First-principles data

With GGA-PBE, we obtain for Ta2Nb2WC5 (#166) (-1% biaxial strain parallel to (0001)) (remark: doubtful: the k-mesh, or the interpolation on it, may be too coarse) a density of states N(E) averaged over approximately EF ± 0.2 eV of 0.356 states/eV per atom.
With GGA-PBEsol, we obtain for AgPbAs (#131) a density of states N(E) averaged over approximately EF ± 0.2 eV of 0.263 states/eV per atom.
With PW91, we obtain for BaSrRu2O6 (#44) a density of states N(E) averaged over approximately EF ± 0.2 eV of 0.412 states/eV per atom, a spin polarization ratio near the Fermi energy of -25.71 % and a largest single-site spin moment (m_max) of 1.209 μB.
Calculations on Hg2AgF3 (#164) with SCAN yield a density of states N(E) averaged over approximately EF ± 0.2 eV of 0.244 states/eV per atom.
With vdW-DF-cx, we obtain for La2Ir2Ga3Sb3 (#8) (under biaxial strain of +2% in the (001) plane, other dimensions fixed) a density of states N(E) averaged over approximately EF ± 0.2 eV of 0.365 states/eV per atom.
Calculations on ordered Hf0.25Ti0.75Si (#47) (shear strain of +2.25% between the [001] and [100] directions) with PW91 yield a density of states N(E) averaged over approximately EF ± 0.2 eV of 0.553 states/eV per atom.
With DFT-LDA, we obtain for AgIn (#123) (-0.5% biaxial strain parallel to (100)) a density of states N(E) averaged over approximately EF ± 0.2 eV of 0.333 states/eV per atom and an average band velocity magnitude at EF of 11.93 10⁵ m/s.
With DFT-LDA, we obtain for InGaPSb (#156) (+2% biaxial strain parallel to (0001)) a density of states N(E) averaged over approximately EF ± 0.2 eV of 0.155 states/eV per atom and an average band velocity magnitude at EF of 3.129 10⁵ m/s.
With GGA-PBE, we obtain for LiGa (Fd-3m) (remark: doubtful) a density of states N(E) averaged over approximately EF ± 0.2 eV of 0.156 states/eV per atom.
Calculations on a 2D sheet of HfPtS2Te2 (+3% in-plane uniaxial strain perpendicular to the shortest lattice vector, other dimensions fixed) with GGA-PBE (remark: doubtful) yield a density of states N(E) averaged over approximately EF ± 0.2 eV of 0.195 states/eV per atom.
Calculations on Hf2Ti2VN5 (#44) with revTPSS yield a density of states N(E) averaged over approximately EF ± 0.2 eV of 0.456 states/eV per atom and a spin polarization ratio near the Fermi energy of 13.12 %.
Calculations on L10 TiGa (-2.4% uniaxial strain parallel to [001]) with GGA-PBEsol yield a density of states N(E) averaged over approximately EF ± 0.2 eV of 0.720 states/eV per atom, an average band velocity magnitude at EF of 4.220 10⁵ m/s, an elastic strain energy of 3.767 meV/atom and a tension-positive uniaxial stress of -2.881 GPa.